DFT results

With PBEsol on HSE06 geometries, we obtain for interstitial Zr in diamond cubic Si in Fd-3m (charge +1, spin 3/2, about Td symmetry, nucleus: Si with 4 Si at 2.35 to 2.36 Å, 8.06 Å from the atom with the most spin, mean of 24 alike) (remark: the isotropic part lacks core polarization) an isotropic ²⁹Si hyperfine coupling a of -2.88 MHz and an axial ²⁹Si hyperfine coupling b (A∥ = a + 2b) of -0.10 MHz.